Calculated properties

We ran r²SCAN on rhombohedral Hf4MnIr2 intermetallic (R-3m) and found that its unscreened Drude ħω_p is 4.27 eV, its unscreened plasma energy (minimum over polarisation directions) is 4.07 eV, its lowest-energy plasmon is 13.55 eV, its solar energy absorption of an opaque layer is 50 %, its luminous transmittance T_lum for a 10 nm thin film is 23 % and its energy width ΔE of the hyperbolic window is 0.00 eV.

When orthorhombic ordered Sr0.25Ca0.75Si (Pmm2) is calculated with r²SCAN, the unscreened Drude ħω_p is 2.47 eV, the unscreened plasma energy (minimum over polarisation directions) is 1.61 eV, the lowest-energy plasmon is 12.72 eV, the solar energy absorption of an opaque layer is 63 %, the luminous transmittance T_lum for a 10 nm thin film is 33 % and the energy width ΔE of the hyperbolic window is 0.00 eV.